We ran r2SCAN on a P(Se) center in monoclinic Y₄CSeS₂ (space group P2/m) (25% P) and found that its density of states within about 0.4 eV of the Fermi level is 0.266 states/eV per atom.
When an Al(Ga) center (6-fold site) in tetragonal LaNiGa₃ (space group I4mm) (1 in 15) is calculated with PBEsol, the density of states within about 0.4 eV of the Fermi level is 0.503 states/eV per atom.
When a Sn(Bi) center in rhombohedral Pd₃AuBi₂Sb₆ (space group R3̄) (1 in 8) is calculated with HSE06, the density of states within about 0.4 eV of the Fermi level is 0.344 states/eV per atom.
When a neutral V(P) center in monoclinic FeNi₃P₂ (space group C2/c) (24-atom cell) is calculated with PBEsol, the density of states within about 0.4 eV of the Fermi level is 0.641 states/eV per atom, the spin polarisation near the Fermi level is -19.97 %, the net spin moment of the cell is 3.073 μB and the largest spin moment on one atom is 1.454 μB.
We ran vdW-DF2 on a neutral N(Ga) center in monoclinic Hf₄GaN₂ (space group P2₁/m) (28-atom cell) and found that its density of states within about 0.4 eV of the Fermi level is 0.331 states/eV per atom.
When an As(Si) center (site 5 of 10) in trigonal SnSi₅ (space group P3m1) (1 in 30) is calculated with N12-SX, the density of states within about 0.4 eV of the Fermi level is 0.103 states/eV per atom.
We ran r2SCAN on a Ni(Pd) center in monoclinic Pd₂Cu₃ (space group C2/m) (1 in 12) and found that its density of states within about 0.4 eV of the Fermi level is 0.434 states/eV per atom.
When ZrTi6Sn2Si2 (space group R3m) is calculated with HSE06, the density of states within about 0.4 eV of the Fermi level is 0.637 states/eV per atom.